Wulff shape of monoclinic (P21/c) Hf0.5Zr0.5O2, with water at a chemical potential of -1.0 eV from a free molecule's energy at 0 K, built from the faces (-101), (-111), (001), (010), (011), (100), (101), (110), (111) by r2SCAN+rVV10 (remark: not checked against measurements) => area share of the (011) faces 14 %, area share of the (110) faces 22 %, area share of the (101) faces 0.0 %